At the DFT-r2SCAN level, LiCeCuS3 (P21/m) shows an average Bader charge of Li of 0.90 e, an average Bader charge of Ce of 1.93 e, an average Bader charge of Cu of 0.47 e and an average Bader charge of S of -1.10 e.
At the DFT-r2SCAN level, PdAu4In2 (Cmmm) shows a magnitude of the In quadrupole coupling constant of 97.5 MHz and a position of the highest-frequency peak in the indium NQR spectrum of 15.8 MHz.
According to DFT-r2SCAN, AuSn3P2 (I4/mmm) has a number of electrons in occupied 3p states per P atom of 3.7 and an occupied P 3p band center relative to the Fermi level of -3.32 eV.
According to r²SCAN+rVV10, C30H44P2PtS2 (P-1) has a nearest-neighbour C–H distance of 1.08 Å, a C–C nearest-neighbor distance of 1.23 Å, a nearest-neighbour C–S distance of 1.76 Å, a nearest-neighbour C–P distance of 1.82 Å and a nearest-neighbour Pt–C distance of 1.99 Å.
At the DFT-r2SCAN level, Sr3Pd3Zn8 (Immm) shows a ρλ along the worst axis of 26.3 ×10⁻¹⁶ Ω m².
At the DFT-r2SCAN level, Ti3NbIn2C2 (P3m1) shows an avg. Bader vol. (Ti) of 10.2 Å3, an avg. Bader vol. (Nb) of 14.6 Å3, an avg. Bader vol. (In) of 24.9 Å3 and an avg. Bader vol. (C) of 13.1 Å3.
According to DFT-r2SCAN, HfNiRuAl (F-43m) has an absolute value of the spin moment μ_S at the Ni site (SOC included) of 0.38 μB, an absolute value of the spin moment μ_S at the Ru site (SOC included) of 0.18 μB and a net spin magnetic moment including spin–orbit interaction of 0.56 μB per formula unit.
According to DFT-r2SCAN, CsLiPbF6 (P312) has an atomic volume of 19.1 Å3/atom.
At the DFT-r2SCAN level, Sc4Rh2Pt3 (C2/m) shows an unscreened Drude plasma energy of 3.69 eV, an unscreened plasma energy (minimum over polarisation directions) of 3.48 eV, a lowest plasmon energy of 11.84 eV, a plasmonic quality factor −ε_1/ε_2 at 633 nm of 0.02, an opaque-surface solar absorptance α_sol of 43 % and a luminous transmittance of a 10 nm thick film of 30 %.
According to DFT-r2SCAN, Nb2Pt9Cu (P4/mmm) has a heat of formation of -0.55 eV/atom.
At the DFT-r2SCAN level, BaAuScS3 (P2_1/m) shows a magnitude of the Sc quadrupole coupling constant of 9.80 MHz and a position of the highest-frequency peak in the scandium NQR spectrum of 1.96 MHz.
According to DFT-r2SCAN, PaNH2 (Pmmn) has an electron band mass of 1.90 m_0.
According to DFT-r2SCAN, Ba5Si2Te (I4/mcm) has a saturation magnetisation μ_0M_s of 0.048 T and a spin polarization at the Fermi level of 0.0 %.
According to r²SCAN shifted to the HSE06 gap, Na2Ca(CO3)2 (R-3) has a refractive index perpendicular to the c axis at 589 nm of 1.62 and a refractive index for 589 nm light polarised parallel to the c-axis of 1.47. When Na2Ca(CO3)2 (hexagonal) is measured, the refractive index is 1.504 (single crystal, at 589 nm, along c). When Na2Ca(CO3)2 (zemkorite, P63/mmc) is measured, the refractive index is 1.535 (at 589 nm, in the basal plane).
According to DFT-r2SCAN, AgPdF3 (P2_1/m) has a number of electrons in occupied 4d states per Ag atom of 9.9, an occupied Ag 4d band centre relative to the VBM of -1.60 eV, a number of electrons in occupied 4d states per Pd atom of 8.4, an occupied Pd 4d band centre relative to the VBM of -2.33 eV, a number of electrons in occupied 2p states per F atom of 5.6 and an occupied F 2p band centre relative to the VBM of -4.81 eV.
At the r²SCAN+U+rVV10 level, NiZrBr6 (P-31m) shows an E(VB) − E(VB−1) in the spin channel of the valence-band maximum of 0.05 eV.